Calculations on diffusion of the Si vacancy along the coincidence interface of tetragonal MoSi2(110) with Ru(0001) (CSL-type match of 7:19 surface cells, in-plane rotation 4.2°, Ru strain 1.6% and 1.3%) with DFT-PBEsol (remark: the same calculation in r2SCAN missed its lab check; an idealized interface) yield a migration barrier in the easiest direction minus the bulk's, plus the segregation energy of -0.31 eV.

Calculations on diffusion of the Ti self-interstitial along the (131) twin boundary in C54 TiSi2 (with a the shortest axis and c the longest) with DFT-r2SCAN (remark: not checked against measurements; a path might leave an antisite behind; may depend on the cell's width) yield a migration barrier in the easiest direction minus the bulk's, plus the segregation energy of -0.27 eV.

With DFT-r2SCAN, we obtain for diffusion of the Ir vacancy along the coincidence interface of IrAl(110) with Ta-terminated WC-type TaN(0001) (matched at 9:16 surface cells, rotated by 5.9°, TaN strained by -0.4% and -4.2%) (remark: this method missed its lab check; an idealized interface) a migration barrier in the easiest direction minus the bulk's, plus the segregation energy of -0.02 eV.

Calculations on interstitial O diffusion along the Σ3 (112)[1-10] symmetric tilt boundary of CsCl-type IrAl with RPBE (remark: not checked against measurements) yield a migration barrier in the easiest direction minus the bulk's, plus the segregation energy of -0.45 eV.